DFT results

r2SCAN+rVV10 gives C$_{14}$H$_{20}$Cl$_2$N$_2$Na$_2$O$_7$S$_2$ (#5) an elastic constant (C11) of 33.8 GPa, an elastic constant (C12) of 10.0 GPa, an elastic constant (C13) of 11.7 GPa, an elastic constant (C22) of 30.7 GPa, an elastic constant (C23) of 12.8 GPa and an elastic constant (C33) of 24.3 GPa.